Formula; Space group; Functional; ΔEf [eV per atom]
Mn1 Rb2 S4 Sn1; I-4; r²SCAN+rVV10; -1.10